Simulation summary

## rhombohedral Ba₂BiSbO₆
HSE results
remark: without LO-TO splitting
highest zone-center phonon: 701 cm-1

## tetragonal Hf₃TaPd₂ [P4mm]
GGA-PBEsol results
remark: without LO-TO splitting
highest zone-center phonon: 177 cm-1

## C15 LaCo₂ [Fd3̄m]
HSE results
remark: without LO-TO splitting
highest zone-center phonon: 223 cm-1

## tetragonal ordered AlP₀.₂₅Sb₀.₇₅ [I4̄2m]
MACE-MPA-0 (machine-learned potential) results
remark: without LO-TO splitting
highest zone-center phonon: 359 cm-1

## tetragonal BaBe₂N₂ [I4/mcm]
r²SCAN results
remark: without LO-TO splitting
highest zone-center phonon: 990 cm-1

## trigonal GaAl₂N₃ [P3m1], ε_biax = +1% in the (0001) plane
GGA-PBEsol results
remark: without LO-TO splitting
highest zone-center phonon: 765 cm-1

## tetragonal Ga₂SbS₄ [I4/m], ε_biax = +1.6% in the (001) plane
GGA-PBEsol results
remark: without LO-TO splitting
highest zone-center phonon: 383 cm-1

## NaLuS2 [R-3m], -1.5% biaxial strain in the (0001) plane
GGA-PBEsol results
remark: without LO-TO splitting
highest zone-center phonon: 291 cm-1

## tetragonal NbRu₂Pt [P4/mmm]
GGA-PBEsol results
remark: without LO-TO splitting
highest zone-center phonon: 205 cm-1

## trigonal Cs₂CoS₂F [P3̄m1]
r²SCAN results
remark: without LO-TO splitting
highest zone-center phonon: 335 cm-1

## monoclinic PbSn₅Te₆ [C2/m]
r²SCAN results
remark: without LO-TO splitting
highest zone-center phonon: 118 cm-1

## orthorhombic Ba₄SiGeO₈ [Pmn2₁]
GGA-PBEsol results
remark: without LO-TO splitting
highest zone-center phonon: 889 cm-1

## tetragonal NbRh₂Cu [P4/mmm]
SevenNet-0 (machine-learned potential) results
remark: without LO-TO splitting
highest zone-center phonon: 181 cm-1

## orthorhombic K₂Li₂SnTe₄ [C222]
GGA-PBEsol results
remark: without LO-TO splitting
highest zone-center phonon: 328 cm-1

## tetragonal AgCuAl₂Se₄ [I4̄2m]
r²SCAN results
remark: without LO-TO splitting
highest zone-center phonon: 386 cm-1

## La3P2Se [Immm], on the lattice of La3P2S
r²SCAN results
remark: without LO-TO splitting
highest zone-center phonon: 267 cm-1

## rhombohedral ordered Hf₀.₂₅Zr₀.₇₅F₂ [R3m]
rVV10 results
remark: without LO-TO splitting
highest zone-center phonon: 436 cm-1

## PdPt5 [C2/m]
r²SCAN results
remark: without LO-TO splitting
highest zone-center phonon: 203 cm-1

## tetragonal ZnIn₂Se₄ (zinc indium selenide) [P4̄2m]
PET-OMAD-S (machine-learned potential) results
remark: without LO-TO splitting
highest zone-center phonon: 210 cm-1

## BaSrCuO2Se [I4/mmm]
PET-MAD-S 1.6 (machine-learned potential) results
remark: without LO-TO splitting
highest zone-center phonon: 455 cm-1

## monoclinic Sn₂TeSe₄S₂ [C2]
DFT-LDA results
remark: without LO-TO splitting
highest zone-center phonon: 285 cm-1

## monoclinic Rb₂AuCuSe₂ [C2/m], uniaxially strained by +2% along [100]
r²SCAN results
remark: without LO-TO splitting
highest zone-center phonon: 306 cm-1

## HfPt2Ga [P63/mmc]
GGA-PBEsol results
remark: without LO-TO splitting
highest zone-center phonon: 226 cm-1

## tetragonal Ca₂CdSe₂F₂ [P4̄m2]
PET-MAD-S 1.6 (machine-learned potential) results
remark: without LO-TO splitting
highest zone-center phonon: 339 cm-1